First-principles data

Tl2Sn2Se3 (C2/m) by r²SCAN+rVV10 → DOS at E_F 0.001 per eV per atom
TiFeAl5 (P4/mmm) by r2SCAN → interband contribution to ε_2 at 0.5 eV 40, interband contribution to ε_2 at 0.75 eV 26, interband contribution to ε_2 at 1 eV 23, interband contribution to ε_2 at 1.25 eV 28, interband contribution to ε_2 at 1.5 eV 27, interband contribution to ε_2 at 2 eV 18